First-principles data

MgPd5Se [P4/mmm, no. 123] (at the lattice parameters of MgPd5Te) was studied in r2SCAN, where its electrical resistivity at 300 K equals 32.9 uOhm cm.
Within HSE06, GaGeO3 [P-31m, no. 162] (ε_[11-20] = -1.2%, uniaxial) is found to have a calculated direct gap Eg,dir of 4.125 eV.
Within PBEsol, Ca3Al2S6 [R3, no. 146] is found to have a second-order elastic constant C33 of 64.02 GPa, a second-order elastic constant C44 of 12.19 GPa, a Poisson's ratio (Voigt–Reuss–Hill average) of 0.311, a longitudinal acoustic velocity (polycrystalline average) of 4.384 km/s, an isotropic aggregate VS of 2.294 km/s and a Debye temperature from elastic constants of 263.7 K.
Within PBEsol, ordered SrScIn0.75Ga0.25 [I4mm, no. 107] (ε_[110] = -2%, uniaxial) is found to have a mean transverse strain ε_trans of 0.603 %.